Simulation summary

| compound | case | method | remark | result |
|---|---|---|---|---|
| clean Si(001)-2×1 with +1.5% in-plane biaxial strain | reaction S (adatom) + Si (top layer) → S (top layer) + Si (adatom) (an adatom's exchange into the top layer), slab model with a 2.44 nm² lateral cell | rev-vdW-DF2//r2SCAN+rVV10 | not checked against measurements; a bare dimer is flat rather than buckled in some state; a higher saddle may lie on the way; a structure isn't fully relaxed; its electronic state is in doubt; on this stretched face a flat dimer may be lower; the path was followed in a higher electronic state | forward reaction barrier, E_a,fwd 1.57 eV; reverse reaction barrier 0.63 eV |
| α-quartz SiO2(0001) surface with 9.7 F atoms/nm² | etch step (*O)SiF3 + FNO(g) → *ONO + SiF4(g) (FNO breaking the last Si-O back bond; once the site has reacted with 1 HF), simulation box with 1.44 nm² in-plane area | HSE06-D3(BJ)//r2SCAN+rVV10 with a CCSD(T) cluster correction | r2SCAN+rVV10 missed its lab check on barriers; a lower path may exist | E_a (from the adsorbed state) 1.09 eV; E(TS) − E(separated reactants) 0.94 eV; E_a,rev (from adsorbed products) 1.25 eV; ΔE_overall (maximum of later-state minus earlier-state energy, incl. desorption) 1.09 eV |
| a-Si3N4 slab terminated by NH2 (4.3 nm⁻²) and NH (4.3 nm⁻²) | reaction NMe3 → C3H9N* (in which the surface's N-Si bond parts; NMe3 = trimethylamine), 1.16 nm² of surface per supercell | ωB97M-V//r2SCAN+rVV10 | r2SCAN+rVV10 missed its lab check on barriers; its edge-sharing tetrahedra may be unusually reactive; one patch of a glass that a learned potential made; the slab has a lower form | activation barrier relative to the adsorbed state 1.24 eV; apparent barrier (transition state vs. separated reactants) 0.64 eV |
| H/Si(001)-(2×1) | reaction SiH4(g) + H* → SiH3* + H2(g) (exchange with a surface group; the two bonds swap partners) at a surface Ge atom next to Si, slab model with a 2.36 nm² lateral cell | ωB97M-V//r2SCAN+rVV10 | not checked against measurements | E_a from the adsorbed state 2.73 eV; apparent activation energy (TS relative to the separated reactants) 2.46 eV; E_a,rev (from adsorbed products) 2.75 eV; ΔE‡_overall, largest rise from any state to a subsequent one, desorption step included 2.73 eV |
| bare Pt(111) slab | reaction Mo(cht)(CO)3 → Mo(cht)(CO)2* + CO* (Mo(cht)(CO)3 = tricarbonyl(cycloheptatriene)molybdenum), 1.07 nm² of surface per supercell | RPBE//r2SCAN+rVV10 | r2SCAN+rVV10 missed its lab check on barriers; a lower, reacted state exists; crowded by its periodic images; its electronic state is in doubt; the adsorbed molecule has a nearly broken bond | activation barrier relative to the adsorbed state 0.47 eV |
| HfF4(100) slab | ligand transfer F* + TiCl4 → Cl* + TiFCl3, which hands Cl to a top Hf atom (originally bonded to 6 F), periodic surface cell, 1.52 nm² in area | RPBE//r2SCAN+rVV10 | r2SCAN+rVV10 missed its lab check on barriers; a higher saddle may lie on the way; a lower path may exist; the saddle may be that of another motion | E_a from the adsorbed state 0.26 eV; energy of the transition state relative to the isolated reactants 0.96 eV; reverse activation barrier relative to the adsorbed products 0.03 eV; max_(i<j) (E_j − E_i) along the reaction path, including desorption 0.96 eV |
| Si(100)-(2×1):H, one H per surface dimer atom | reaction Si-H* + HfCl4 → Si-Cl* + HfHCl3 (ligand's swap with surface hydrogen), slab model with a 1.18 nm² lateral cell | r2SCAN+rVV10 | not checked against measurements | E_a from the adsorbed state 1.15 eV; apparent activation energy (TS relative to the separated reactants) 0.71 eV; E_a,rev (from adsorbed products) 0.20 eV; ΔE‡_overall, largest rise from any state to a subsequent one, desorption step included 1.65 eV |
| Mo(110) with a terrace F coverage of 3.6 nm⁻² | etch step *MoOF + *F → MoOF2(g) (the Mo is an adatom, and takes F from the terrace), periodic surface cell, 1.12 nm² in area | r2SCAN+rVV10 | not checked against measurements; a higher saddle may lie on the way; a lower path may exist | ΔE‡ 0.84 eV; reverse activation barrier relative to the adsorbed products 0.04 eV |
| clean TiN(100) | reaction WF6 → WF5* + F* at a full inhibitor layer of butanethiol (bound by BuSH → C4H9S* + ½ H2; 5.6 per nm²), 1.78 nm² of surface per supercell | optB88-vdW//r2SCAN+rVV10 | not checked against measurements; an unconfirmed saddle; its electronic state is in doubt; other bonds change too; the inhibitors move aside, over an unknown barrier; the reference layer relaxed to a lower form | activation barrier relative to the adsorbed state 1.97 eV |
| amorphous Ta2O5 film surface with an areal OH density of 4.7/nm² | reaction O-H* + Si(nPr)(OMe)3 → O-Si(nPr)(OMe)2* + MeOH (Si(nPr)(OMe)3 = trimethoxy(propyl)silane), 1.27 nm² of surface per supercell | r2SCAN+rVV10 | this method missed its lab check on barriers; one patch of a glass that a learned potential made; the saddle may be that of another motion; the slab has a lower form | activation barrier relative to the adsorbed state 1.15 eV; apparent barrier (transition state vs. separated reactants) -0.47 eV |
| H/Ge(111) | reaction SiHCl3(g) + H* → SiHCl2* + HCl(g) (exchange with a surface group; the two bonds swap partners) at a surface Ge atom, slab model with a 1.25 nm² lateral cell | rev-vdW-DF2//r2SCAN+rVV10 | not checked against measurements | E_a from the adsorbed state 1.86 eV; apparent activation energy (TS relative to the separated reactants) 1.62 eV; E_a,rev (from adsorbed products) 1.41 eV; ΔE‡_overall, largest rise from any state to a subsequent one, desorption step included 1.86 eV |
| amorphous Si2N2O surface terminated with 1.7 NH2, 3.4 OH and 3.4 NH groups per nm² | reaction O-H* + MoOCl4 → O-MoCl4(OH)*, 1.18 nm² of surface per supercell | HSE06-D3(BJ)//r2SCAN+rVV10 | r2SCAN+rVV10 missed its lab check on barriers; a higher saddle may lie on the way; its edge-sharing tetrahedra may be unusually reactive; one patch of a glass that a learned potential made; the slab has a lower form | activation barrier relative to the adsorbed state 0.88 eV; apparent barrier (transition state vs. separated reactants) -0.37 eV |
| clean GaAs(001)-(2×4)β2 | reaction SiH4(g) → SiH3* + H* (dissociative adsorption) at the two atoms of one dimer (bare As and bare As), for a top dimer in a 2.55 nm² periodic cell | r2SCAN+rVV10 | this method missed its lab check on barriers; a lower path may exist | E_a from the adsorbed state 2.11 eV; apparent activation energy (TS relative to the separated reactants) 1.76 eV; reverse reaction barrier 1.17 eV; overall reaction barrier, maximum energy rise from any state to a subsequent state 2.11 eV |
| bare Co(0001) slab | reaction Mo(MeCp)(CO)2(NO) → Mo(MeCp)(CO)(NO)* + CO* (Mo(MeCp)(CO)2(NO) = dicarbonyl(methylcyclopentadienyl)(nitrosyl)molybdenum), 0.84 nm² of surface per supercell | RPBE//r2SCAN+rVV10 | r2SCAN+rVV10 missed its lab check on barriers; a higher saddle may lie on the way | activation barrier relative to the adsorbed state 0.42 eV; apparent barrier (transition state vs. separated reactants) 0.08 eV |
| OH-terminated α-Al2O3(0001) with a bridging-OH coverage of 15.3 per nm² | reaction O-H* + Ru(EtCp)2 → O-Ru(EtCp)* + EtCpH (first ligand exchange), slab model with a 1.37 nm² lateral cell | RPBE//r2SCAN+rVV10 | r2SCAN+rVV10 missed its lab check on barriers | E_a from the adsorbed state 3.89 eV; apparent activation energy (TS relative to the separated reactants) 4.35 eV; E_a,rev (from adsorbed products) 0.67 eV |
| amorphous TiO2 film surface with an areal OH density of 4.1/nm² | reaction O-H* + MoOF4 → O-MoOF3* + HF, 1.46 nm² of surface per supercell | ωB97M-V//r2SCAN+rVV10 | r2SCAN+rVV10 missed its lab check on barriers; one patch of a glass that a learned potential made | activation barrier relative to the adsorbed state 0.72 eV; apparent barrier (transition state vs. separated reactants) -0.71 eV |